Computed values

Task: estimate the DFT-r2SCAN result for Ti2Ni2InSb in I-42d (at 300 K).
Answer: phonon frequency at 50% of cumulative κ_lat (grain size 100 nm) 81 cm^-1 and phonon frequency at 90% of cumulative κ_lat (grain size 100 nm) 133 cm^-1

Q: What does r2SCAN+rVV10 give for the potassium sodium aluminum arsenide K₂NaAlAs₂ in Ibam (at 300 K)?
A: The phonon frequency at 50% of cumulative κ_lat (grain size 100 nm) is 59 cm^-1 and the phonon frequency at 90% of cumulative κ_lat (grain size 100 nm) is 195 cm^-1.

Q: What does r2SCAN+rVV10 give for the magnesium manganese telluride MgMn₂Te₄ in Fd3̄m (at 300 K)?
A: The phonon frequency at 50% of cumulative κ_lat (grain size 100 nm) is 42 cm^-1 and the phonon frequency at 90% of cumulative κ_lat (grain size 100 nm) is 84 cm^-1.

Q: What does DFT-r2SCAN give for Ca₃BN₃ in P4/mmm (at 600 K)?
A: The phonon frequency at 50% of cumulative κ_lat (grain size 100 nm) is 131 cm^-1 and the phonon frequency at 90% of cumulative κ_lat (grain size 100 nm) is 284 cm^-1.

Task: estimate the DFT-r2SCAN result for the barium gadolinium oxide BaGd₂O₄ in Fd3̄m (at 300 K).
Answer: phonon frequency at 50% of cumulative κ_lat (grain size 100 nm) 55 cm^-1 and phonon frequency at 90% of cumulative κ_lat (grain size 100 nm) 141 cm^-1

Task: estimate the r2SCAN+rVV10 result for the barium lanthanum sulfide BaLa₂S₄ in I4̄2d (at 300 K).
Answer: phonon frequency at 50% of cumulative κ_lat (grain size 100 nm) 50 cm^-1 and phonon frequency at 90% of cumulative κ_lat (grain size 100 nm) 116 cm^-1

Task: estimate the r2SCAN+rVV10 result for chalcopyrite MgGeSb₂ (at 300 K).
Answer: phonon frequency at 50% of cumulative κ_lat (grain size 100 nm) 48 cm^-1 and phonon frequency at 90% of cumulative κ_lat (grain size 100 nm) 92 cm^-1

Q: What does DFT-r2SCAN give for intermetallic MnPd₂ in Pnma (at 300 K)?
A: The phonon frequency at 50% of cumulative κ_lat (grain size 100 nm) is 81 cm^-1 and the phonon frequency at 90% of cumulative κ_lat (grain size 100 nm) is 151 cm^-1.

Q: What does DFT-r2SCAN give for BaB₂S₄ in Cc (at 600 K)?
A: The phonon frequency at 50% of cumulative κ_lat (grain size 100 nm) is 51 cm^-1 and the phonon frequency at 90% of cumulative κ_lat (grain size 100 nm) is 348 cm^-1.

Task: estimate the r2SCAN+rVV10 result for GaPSe₃S in P1 (at 600 K).
Answer: phonon frequency at 50% of cumulative κ_lat (grain size 100 nm) 44 cm^-1 and phonon frequency at 90% of cumulative κ_lat (grain size 100 nm) 99 cm^-1

Task: estimate the DFT-r2SCAN result for the strontium scandium sulfide SrSc₂S₄ in Pnma (at 600 K).
Answer: phonon frequency at 50% of cumulative κ_lat (grain size 100 nm) 76 cm^-1 and phonon frequency at 90% of cumulative κ_lat (grain size 100 nm) 205 cm^-1

Q: What does r2SCAN+rVV10 give for AgInSiSe4 in I-4 (at 300 K)?
A: The phonon frequency at 50% of cumulative κ_lat (grain size 100 nm) is 29 cm^-1 and the phonon frequency at 90% of cumulative κ_lat (grain size 100 nm) is 70 cm^-1.

Q: What does r2SCAN+rVV10 give for MgSiS3 in P21/m (at 600 K)?
A: The phonon frequency at 50% of cumulative κ_lat (grain size 100 nm) is 79 cm^-1 and the phonon frequency at 90% of cumulative κ_lat (grain size 100 nm) is 378 cm^-1.

Q: What does r2SCAN+rVV10 give for the potassium lithium titanium arsenide K₂LiTiAs₂ in Ibam (at 600 K)?
A: The phonon frequency at 50% of cumulative κ_lat (grain size 100 nm) is 59 cm^-1 and the phonon frequency at 90% of cumulative κ_lat (grain size 100 nm) is 134 cm^-1.

Task: estimate the r2SCAN+rVV10 result for InS (indium(II) sulfide) in R3̄m (at 600 K).
Answer: phonon frequency at 50% of cumulative κ_lat (grain size 100 nm) 60 cm^-1 and phonon frequency at 90% of cumulative κ_lat (grain size 100 nm) 100 cm^-1

Task: estimate the r2SCAN+rVV10 result for the zirconium telluride Zr₅Te₆ in P3̄m1 (at 300 K).
Answer: phonon frequency at 50% of cumulative κ_lat (grain size 100 nm) 50 cm^-1 and phonon frequency at 90% of cumulative κ_lat (grain size 100 nm) 112 cm^-1

Q: What does DFT-r2SCAN give for CuMnVS4 in Imma (at 600 K)?
A: The phonon frequency at 50% of cumulative κ_lat (grain size 100 nm) is 60 cm^-1 and the phonon frequency at 90% of cumulative κ_lat (grain size 100 nm) is 151 cm^-1.

Task: estimate the DFT-r2SCAN result for AuSbO4 in Cc (at 300 K).
Answer: phonon frequency at 50% of cumulative κ_lat (grain size 100 nm) 77 cm^-1 and phonon frequency at 90% of cumulative κ_lat (grain size 100 nm) 171 cm^-1

Task: estimate the DFT-r2SCAN result for BaDy2O4 in Pnma (at 300 K).
Answer: phonon frequency at 50% of cumulative κ_lat (grain size 100 nm) 78 cm^-1 and phonon frequency at 90% of cumulative κ_lat (grain size 100 nm) 147 cm^-1

Task: estimate the r2SCAN+U result for ZnCrP₂O₇ in P1̄ (at 300 K).
Answer: phonon frequency at 50% of cumulative κ_lat (grain size 100 nm) 88 cm^-1 and phonon frequency at 90% of cumulative κ_lat (grain size 100 nm) 298 cm^-1

Q: What does r2SCAN+rVV10 give for the potassium magnesium tin sulfide K₂MgSn₂S₆ in C2/m (at 600 K)?
A: The phonon frequency at 50% of cumulative κ_lat (grain size 100 nm) is 55 cm^-1 and the phonon frequency at 90% of cumulative κ_lat (grain size 100 nm) is 197 cm^-1.

Q: What does DFT-r2SCAN give for LiB(OH)₄ (lithium tetrahydroxyborate) in Pbca (at 300 K)?
A: The phonon frequency at 50% of cumulative κ_lat (grain size 100 nm) is 69 cm^-1 and the phonon frequency at 90% of cumulative κ_lat (grain size 100 nm) is 172 cm^-1.

Task: estimate the DFT-r2SCAN result for the bismuth zinc vanadium oxide BiZn₂VO₆ in P1̄ (at 300 K).
Answer: phonon frequency at 50% of cumulative κ_lat (grain size 100 nm) 48 cm^-1 and phonon frequency at 90% of cumulative κ_lat (grain size 100 nm) 262 cm^-1

Task: estimate the r2SCAN+U result for the barium nickel uranium oxide Ba₂NiUO₆ in Fm3̄m (at 600 K).
Answer: phonon frequency at 50% of cumulative κ_lat (grain size 100 nm) 90 cm^-1 and phonon frequency at 90% of cumulative κ_lat (grain size 100 nm) 327 cm^-1